According to LDA, Hf3N4 (Pnma) (remark: doubtful: it includes the strain energy of another functional's geometry) has an enthalpy of formation of -2.29 eV atom⁻¹.

At the PBEsol level, IrPd3 (Pm-3m) shows an enthalpy of formation of 0.14 eV atom⁻¹.

At the PBEsol level, orthorhombic ordered HfVSi₀.₅Ge₀.₅ (Cmmm) shows an enthalpy of formation of -0.72 eV atom⁻¹.

At the PET-OMat-S (machine-learned potential) level, tetragonal nickel aluminum germanide (Ni₇AlGe₂) (I4/mmm) shows an enthalpy of formation of -0.27 eV atom⁻¹.

According to rev-vdW-DF2, hexagonal PtVSe₂Te₂ (P-6m2) has an enthalpy of formation of -0.13 eV atom⁻¹.

According to PBEsol, orthorhombic intermetallic Y₃Fe₃Sn (Cmcm) has an enthalpy of formation of -0.20 eV atom⁻¹.

According to vdW-DF2, monoclinic intermetallic Co₄Ni₃Pt (P2/m) (remark: doubtful: it includes the strain energy of another functional's geometry) has an enthalpy of formation of 0.13 eV atom⁻¹.

According to PET-OMat-S (machine-learned potential), tetragonal intermetallic CrFe₂Ru (I-4m2) has an enthalpy of formation of 0.10 eV atom⁻¹.

According to HSE06, NaTiPO5 (C2/c) has an enthalpy of formation of -2.75 eV atom⁻¹.

According to PET-OMAD-S (machine-learned potential), tetragonal intermetallic LaAu₄In₃ (P4/mmm) has an enthalpy of formation of -0.31 eV atom⁻¹.

At the optB88-vdW level, cubic V₂Si₂O₇ (Fd-3m) (remark: doubtful: it includes the strain energy of another functional's geometry) shows an enthalpy of formation of -2.67 eV atom⁻¹.

At the PBEsol level, hexagonal Al₃NiCuIrY₃ (P-62m) shows an enthalpy of formation of -0.64 eV atom⁻¹.

According to r2SCAN, rhombohedral intermetallic Pt₅Rh₃ (R-3m) has an enthalpy of formation of 0.00 eV atom⁻¹.

At the PBEsol level, tetragonal ordered Sn₀.₁Ge₀.₉ (I-4m2) shows an enthalpy of formation of 0.02 eV atom⁻¹.

According to r2SCAN, hexagonal lithium barium copper antimonide (LiBa₂CuSb₂) (P-6m2) has an enthalpy of formation of -0.98 eV atom⁻¹.

According to vdW-DF2, monoclinic GaSc₄SeS₂ (P2/m) has an enthalpy of formation of -1.51 eV atom⁻¹.